Calculated properties

At the HSE06 level, orthorhombic ScHf₃N₄ (space group No. 65) shows an atomic volume of 11.5 Å3/atom.
At the LDA level, KRb2TlCl6 (space group R-3) shows an atomic volume of 29.6 Å3/atom.
According to PET-MAD-S 1.6 (machine-learned potential), Ta2ZnAl (space group Amm2) has an atomic volume of 16.1 Å3/atom.
At the r2SCAN level, BaSrGe (space group F-43m) shows an atomic volume of 40.5 Å3/atom.
At the HSE06 level, tetragonal CaPbTe₂ (space group No. 123) shows an atomic volume of 33.7 Å3/atom.
At the PET-MAD-S 1.6 (machine-learned potential) level, cubic MgHfPdIn (space group No. 216) shows an atomic volume of 18.8 Å3/atom.
According to PET-OMat-S (machine-learned potential), Hg2Zn5S5Te2 (space group R3m) has an atomic volume of 24.7 Å3/atom.
According to MACE-MPA-0 (machine-learned potential), monoclinic Cs₂KCo₃Se₆ (space group No. 12) (+2.4% (100) biaxial strain) has an atomic volume of 23.6 Å3/atom.